DFT results

Si₂GeN₄ in P1 by LDA -> mean Si–neighbor distance (4 nearest neighbors) 1.731 angstrom
SnSiGe2 in Cm by PBEsol -> mean Si–neighbor distance (4 nearest neighbors) 2.409 angstrom, mean Sn–neighbor distance (4 nearest neighbors) 2.634 angstrom
Ge₁₈SnSi in Cm by LDA -> mean Si–neighbor distance (4 nearest neighbors) 2.398 angstrom, mean Sn–neighbor distance (4 nearest neighbors) 2.561 angstrom
Ge₃SnSi₂N₈ in Pm by PBEsol -> mean Si–neighbor distance (4 nearest neighbors) 1.776 angstrom, mean Sn–neighbor distance (4 nearest neighbors) 1.970 angstrom
silicon (Si) in C2/m by r²SCAN -> mean Si–neighbor distance (4 nearest neighbors) 2.358 angstrom
Si₃GeO₈ in C2 by PBEsol -> mean Si–neighbor distance (4 nearest neighbors) 1.634 angstrom, mean Ge–neighbor distance (4 nearest neighbors) 1.760 angstrom
PbSiGe₁₀ in P1 by PBEsol -> mean Si–neighbor distance (4 nearest neighbors) 2.462 angstrom
SiC3 in Cc by r²SCAN -> mean Si–neighbor distance (4 nearest neighbors) 1.908 angstrom, mean C–neighbor distance (4 nearest neighbors) 1.718 angstrom
TiSiCO6 in P2 by PBE -> mean Si–neighbor distance (4 nearest neighbors) 1.631 angstrom, mean C–neighbor distance (4 nearest neighbors) 1.387 angstrom
Ge₃Sn₂SiN₈ in C2 by PBEsol -> mean Si–neighbor distance (4 nearest neighbors) 1.759 angstrom, mean Sn–neighbor distance (4 nearest neighbors) 2.038 angstrom
SiGe5P8 in Pm by PBE -> mean Si–neighbor distance (4 nearest neighbors) 2.294 angstrom, mean Ge–neighbor distance (4 nearest neighbors) 2.380 angstrom
Sn₂Si₂SSe₇ in P1 by r²SCAN -> mean Si–neighbor distance (4 nearest neighbors) 2.259 angstrom